DFT results

gaseous Ta(SiCl3)Cl4⁺ (doublet, rearranged, cation of: tetrachloro(trichlorosilyl)tantalum) was studied in ωB97X-D3(BJ), where its zero-point energy equals 0.339 eV.
Within r2SCAN ΔSCF, a Ta atom (bonded to 6 C at 2.20 to 2.27 Å; 4.4 Å into the electrode from the electrode's outer plane) in a stack of TaC(001)/m-HfO₂(001)/TaC(001) MIM structure (remark: atoms' shifts narrowly missed their lab check; one small model of the interface) is found to have an offset of the solid's Fermi-referenced Ta 4f binding energy from the vacuum-referenced Ta 4f ionization energy of gaseous TaF₅ of -11.99 eV and a Ta 4f core-level shift relative to the mean binding energy inside the electrode of -0.01 eV.
The reaction SiCl3* + H* → SiCl2* + HCl(g) (elimination from an adsorbed fragment; the group's Cl leaves with the other site's H, and its Si atom bonds to that site) at two bonded surface atoms (Si-SiCl3 and Si-H) on otherwise hydrogen-covered (110) surface of silicon (simulation cell of area 1.25 nm²) was studied in transition-state theory on rev-vdW-DF2//r2SCAN+rVV10 (remark: not checked against measurements), where its common logarithm of the barrier-crossing rate coefficient in s⁻¹ at 400 °C equals -7.0, its common logarithm of the barrier-crossing rate coefficient in s⁻¹ at 600 °C equals -2.2, its common logarithm of the barrier-crossing rate coefficient in s⁻¹ at 800 °C equals 0.7 and its common logarithm of the barrier-crossing rate coefficient in s⁻¹ at 1000 °C equals 2.8.
Within r2SCAN+rVV10, the reaction [C5H7O2]* + MoO2Cl2 → Cl* + [C5H7O2]MoO2Cl* at a full inhibitor layer of acetylacetone (enol) (bound by Hacac → C5H7O2* + ½ H2; 3.3 per nm²) on bare Mo(110) slab (supercell area of 1.54 nm²) (remark: an unconfirmed saddle) is found to have a net Bader charge of the reacting O atom at the TS of -1.17 e and a net Bader charge of the reacting Cl atom at the TS of -0.63 e.
adsorbed SiCl₄ on bare Re(0001) (molecular adsorption, coverage 0.95 nm⁻²) was studied in r2SCAN+rVV10 (remark: this method missed its lab check; at best metastable, as a reacted form is lower in r2SCAN+rVV10), where its E_ads (negative for stable adsorption) equals -0.81 eV.
Within r2SCAN+rVV10//rev-vdW-DF2, CH₃C(O)CCCH₂ adsorbed at the Ru/Si-terminated (110) face of CsCl-type RuSi (remark: the same calculation in rev-vdW-DF2 missed its lab check) is found to have a formation energy w.r.t. CH₄(g) + H₂O(g) + H₂(g) of 6.14 eV.
SiH(CH₃)₃ + N₂H₄ → SiH(CH₃)₂(NHNH₂) + CH₄ (gas-phase protonolysis) was studied in transition-state theory with Eckart tunneling on r2SCAN-D4//ωB97X-D3(BJ) (remark: the same calculation in ωB97M-V missed its lab check on rates), where its log10(k∞/cm³ molecule⁻¹ s⁻¹) at 100 °C equals -38.7, its log10(k∞/cm³ molecule⁻¹ s⁻¹) at 200 °C equals -33.5, its log10(k∞/cm³ molecule⁻¹ s⁻¹) at 300 °C equals -30.1 and its log10(k∞/cm³ molecule⁻¹ s⁻¹) at 400 °C equals -27.6.
gaseous RhF3 (name: rhodium trifluoride) was studied in B2GP-PLYP-D3(BJ)//ωB97X-D3(BJ) (remark: not checked against measurements), where its ionisation energy (vertical) equals 11.57 eV and its EA (vertical) equals 3.04 eV.
Within rev-vdW-DF2, the surface reaction cyclo[CH₂CH₂CH₂CH₂CH₂CH₂CH₂CH](ads) → cyclo[CH₂CH₂CH₂CH₂CH₂CH₂CHCH](ads) + H(ads) on Ir(211) (remark: this method missed its lab check) is found to have a forward barrier Ea,fwd, referenced to the adsorbed reactant of 0.31 eV.
Within scalar-relativistic r2SCAN, an isolated pair of neutral N and Tc atoms (lowest electronic state found) is found to have an E(next) − E(lowest) for the electron configurations found at R = 1.3 Å of 0.34 eV and an E(next) − E(lowest) for the electron configurations found at R = 1.4 Å of 0.37 eV.
Within a collision-limit estimate on ωB97M(2)//PBE0-D3(BJ) with Lindemann falloff, the gas-phase reaction TiCpCl3 → TiCl3 + Cp (remark: not checked against measurements) is found to have a log10(k_max / s⁻¹) at 300 °C in 100 Pa N₂, with k_max an upper bound on the rate constant of -10.7.
Within RPBE, Sn substituting for Al at the Σ5 (310)[001] symmetric tilt grain boundary in θ-CuAl2 (one solute atom per 0.91 nm²) (remark: not checked against measurements) is found to have an energy change on moving the solute from a substitutional site in bulk CuAl₂ to the most stable segregation site of -0.26 eV.